{"formula": "47.1La2O3-52.9HfO2 glass (mol%)", "xc": "DFT (r2SCAN)", "remark": "a learned potential made the glass", "static k value": 24.2}
{"formula": "Ge40Se32S28 glass", "xc": "DFT (r2SCAN)", "remark": "a learned potential made the glass", "static k value": 11.1}
{"formula": "Si36H27C22N15 glass (2.578 g/cm3)", "xc": "DFT (r2SCAN)", "remark": "a learned potential made the glass", "static k value": 8.12}
{"formula": "Si0.79B0.21O0.406N0.993 glass", "xc": "DFT (r2SCAN)", "remark": "a learned potential made the glass", "static k value": 6.62}
{"formula": "Ge26Se45Te29 glass", "xc": "DFT (r2SCAN)", "remark": "a learned potential made the glass", "static k value": 13.8}
{"formula": "77ZnO-13GeO2-10SiO2 glass (mol%)", "xc": "DFT (r2SCAN)", "remark": "a learned potential made the glass", "static k value": 11.6}
{"formula": "B42N36C22 glass (3.137 g/cm3)", "xc": "DFT (r2SCAN)", "remark": "a learned potential made the glass", "static k value": 9.81}
{"formula": "amorphous Sb29Se36S35", "xc": "DFT (r2SCAN)", "remark": "a learned potential made the glass", "static k value": 17.0}
{"formula": "86.5SiO2-8.1B2O3-5.4CaO glass (mol%)", "xc": "DFT (r2SCAN)", "remark": "a learned potential made the glass", "static k value": 4.40}
{"formula": "Si0.62Al0.38O1.551N0.172 glass", "xc": "DFT (r2SCAN)", "remark": "a learned potential made the glass", "static k value": 6.00}
{"formula": "72.6HfO2-27.4Nb2O5 glass (mol%)", "xc": "DFT (r2SCAN)", "remark": "a learned potential made the glass", "static k value": 21.4}
{"formula": "76.2TiO2-10.5Nb2O5-13.3HfO2 glass (mol%)", "xc": "DFT (r2SCAN)", "remark": "a learned potential made the glass", "static k value": 26.2}
{"formula": "89TiO2-4.7Nb2O5-6.3PbO glass (mol%)", "xc": "DFT (r2SCAN)", "remark": "a learned potential made the glass", "static k value": 31.3}
{"formula": "69.4SiO2-17.6K2O-12.9MgO glass (mol%)", "xc": "DFT (r2SCAN)", "remark": "a learned potential made the glass", "static k value": 6.05}
{"formula": "amorphous Ta50Ti30Nb20 oxide", "xc": "DFT (r2SCAN)", "remark": "a learned potential made the glass", "static k value": 20.7}
{"formula": "amorphous Ti50Ta30Zr20 oxide", "xc": "DFT (r2SCAN)", "remark": "a learned potential made the glass", "static k value": 24.7}
{"formula": "33.3Ga2O3-40SiO2-26.7WO3 glass (mol%)", "xc": "DFT (r2SCAN)", "remark": "a learned potential made the glass", "static k value": 7.44}
{"formula": "Si0.62Y0.22B0.16O1.207N0.402 glass", "xc": "DFT (r2SCAN)", "remark": "a learned potential made the glass", "static k value": 8.24}
{"formula": "amorphous Hf38Lu38Ta24 oxide", "xc": "DFT (r2SCAN)", "remark": "a learned potential made the glass", "static k value": 16.9}
{"formula": "66.7SiO2-20Li2O-13.3B2O3 glass (mol%)", "xc": "DFT (r2SCAN)", "remark": "a learned potential made the glass", "static k value": 5.22}
{"formula": "amorphous Si17Te83", "xc": "DFT (r2SCAN)", "remark": "a learned potential made the glass", "static k value": 22.1}
{"formula": "66.7Ta2O5-33.3BaO glass (mol%)", "xc": "DFT (r2SCAN)", "remark": "a learned potential made the glass", "static k value": 17.2}
{"formula": "Si0.62B0.38O1.316N0.329 glass", "xc": "DFT (r2SCAN)", "remark": "a learned potential made the glass", "static k value": 4.31}
{"formula": "amorphous Ta14Ti11Nb7Te68 oxide", "xc": "DFT (r2SCAN)", "remark": "a learned potential made the glass", "static k value": 23.1}
{"formula": "HfO0.8N0.8 glass", "xc": "DFT (r2SCAN)", "remark": "a learned potential made the glass", "static k value": 24.5}
{"formula": "amorphous Hf50Ti42Zr8 oxide", "xc": "DFT (r2SCAN)", "remark": "a learned potential made the glass", "static k value": 21.8}
{"formula": "B52N48 glass (2.474 g/cm3)", "xc": "DFT (r2SCAN)", "remark": "a learned potential made the glass", "static k value": 7.02}
{"formula": "Sb25As5Se70 glass", "xc": "DFT (r2SCAN)", "remark": "a learned potential made the glass", "static k value": 20.5}
{"formula": "50Nb2O5-30La2O3-20Al2O3 glass (mol%)", "xc": "DFT (r2SCAN)", "remark": "a learned potential made the glass", "static k value": 20.3}
{"formula": "Hf0.58Zr0.36Si0.06O0.8N0.8 glass", "xc": "DFT (r2SCAN)", "remark": "a learned potential made the glass", "static k value": 24.7}
{"formula": "45ZrO2-30TiO2-20PbO-5HfO2 glass (mol%)", "xc": "DFT (r2SCAN)", "remark": "a learned potential made the glass", "static k value": 23.0}
{"formula": "23.5B2O3-42CaO-34.6SiO2 glass (mol%)", "xc": "DFT (r2SCAN)", "remark": "a learned potential made the glass", "static k value": 7.77}